DFT results

r2SCAN+U run on MnO(SO₄) [C2/c, monoclinic] finished: b-axis electron effective mass = 8.9 m_0, effective electron mass at 12° to the [101] direction = 15 m_0
r2SCAN+rVV10 run on RbNa₂SbBr₆ [R3, rhombohedral] finished: effective mass of conduction electrons within the a–b plane = 5.0 m_0, electron m* (∥ c) = 12 m_0